Computed values

Crystal & Space group & Case & Method & Calculated smallest direct gap [eV] & expt. \\
\hline
rock-salt GaN & Fm-3m & -2% biaxial strain in the (111) plane & DSH & 4.688 & unstrained GaN (wurtzite, P63mc): band gap = 3.4 eV (at Γ) \\
Sc2InAlN4 & C2/m & -2.4% uniaxial strain along [100] & r²SCAN & 2.365 & - \\
α-rhombohedral B & - & +1.5% uniaxial strain along [11-20] & r²SCAN & 2.170 & B (amorphous): smallest direct gap = 1.38 eV (film, from spectral dependence of imaginary permittivity, optical constants) \\
Al2 Cd1 O4 & Pnma & - & HSE06 & 4.447 & - \\